HSE06 run on P42/nmc-phase HfO2 whose cation sites are 12.5% Sc and whose anion sites are 6.25% F, cell and ions relaxed to zero stress, single Hf28Sc4O60F4 SQS cell (remark: not checked against measurements; the tetragonal cell is distorted, and is tetragonal only on average) finished: shortest lattice parameter of the pseudocubic cell = 5.064 Å, median of the three pseudocubic lattice parameters = 5.094 Å, longest pseudocubic lattice parameter = 5.195 Å